Calculated properties

1. bare W(110) surface, reaction Si(OH)(OtBu)3 → Si(OH)(OtBu)2* + OtBu* (Si(OH)(OtBu)3 = tris(tert-butoxy)(hydroxy)silane) at a full inhibitor layer of (dimethylamino)trimethylsilane (bound by SiMe3(NMe2) → SiC5H14N* + ½ H2; 2.0 per nm²), less one molecule per cell,, 1.48 nm² cell, gas at 10 Pa: transition-state theory on r2SCAN+rVV10 (remark: not checked against measurements; an unconfirmed saddle; with estimated vibrations) base-10 logarithm of the Arrhenius A factor for reaction from the adsorbed precursor state in s⁻¹ at 250 °C 11.5, log10(k/s⁻¹) from the adsorbed state at 250 °C -8.1
2. TiN(100) (clean surface), reaction [C8H17O3P]H* + MoO2Cl2 → [C8H17O3P]MoOCl2(OH)* at a full inhibitor layer of octylphosphonic acid (bound by OctPO3H2 → PC8H18O3* + ½ H2; 5.0 per nm²), 1.78 nm² cell: optB88-vdW//r2SCAN+rVV10 (remark: not checked against measurements; the top may be a constrained point on the way into the layer; the top may be too high) apparent activation energy relative to the separated reactants -0.03 eV
3. non-crystalline HfO2 with 6.7 surface OH groups per square nanometer, reaction O-H* + Y(MeCp)3 → O-Y(MeCp)2* + MeCpH (Y(MeCp)3 = tris(methylcyclopentadienyl)yttrium) at a full inhibitor layer of aniline (bound by aniline + OH* → C6H6N* + H2O; 4.2 per nm²), less one molecule per cell,, 1.19 nm² cell: HSE06-D3(BJ)//r2SCAN+rVV10 (remark: not checked against measurements; a surface atom is drawn up, over an unknown barrier; one patch of a glass that a learned potential made) final-state energy with products adsorbed, relative to reactants at infinite separation 1.20 eV
4. bare Cu(111) surface, TiBr4 adsorbed on a full inhibitor layer of butanethiol (bound by BuSH → C4H9S* + ½ H2; 6.1 per nm²), less one molecule per cell,, 1.48 nm² cell: r2SCAN+rVV10 nearest-neighbor distance from the molecule's Br to inhibitor H 2.99 Å, z(Ti, precursor) − z(top heavy atom, undisturbed layer) 1.6 Å, net molecular charge in the adsorbed state (Bader partitioning) -0.35 e
5. non-crystalline SiO2 with 4.1 surface OH groups per square nanometer, reaction O-H* + AlHMe2 → O-AlHMe* + CH4 (AlHMe2 = hydridodimethylaluminium), 1.45 nm² cell, gas at 10 Pa: transition-state theory on optB88-vdW//r2SCAN+rVV10 (remark: r2SCAN+rVV10 missed its lab check on sticking probabilities; one patch of a glass that a learned potential made; the slab has a lower form) log10(r_net / s⁻¹) per site at 150 °C, competing reactions neglected 4.5, log10(r_net / s⁻¹) per site at 250 °C, competing reactions neglected 4.5, log10(r_net / s⁻¹) per site at 350 °C, competing reactions neglected 4.4, log10(r_net / s⁻¹) per site at 450 °C, competing reactions neglected 4.3
6. bare Ru(0001) surface, tetrakis(dimethylamido)hafnium adsorbed on a full inhibitor layer of (dimethylamino)dimethyl(octyl)silane (bound by SiMe2(nOct)(NMe2) → SiC12H28N* + ½ H2; 1.9 per nm²), less one molecule per cell,, 1.57 nm² cell: optB88-vdW//r2SCAN+rVV10 (remark: not checked against measurements; a better pose may have been missed; the reference layer relaxed to a lower form) adsorption energy for molecular (undissociated) adsorption, negative if favourable -1.28 eV